Simulation summary

Calculations on the reaction [C6H6N]* + HfCl4 → Cl* + [C6H6N]HfCl3 at a full inhibitor layer of aniline (bound by aniline + NH2* → C6H6N* + NH3; 3.8 per nm²) on amine-functionalized monoclinic HfO₂(001) bearing 3.8 bridging NH₂ and 3.8 bridging OH groups per square nanometer (1.06 nm² cell) with r²SCAN+rVV10 (remark: not checked against measurements; the slab has a lower form) yield a reaction energy between isolated reactants and isolated products of 1.12 eV.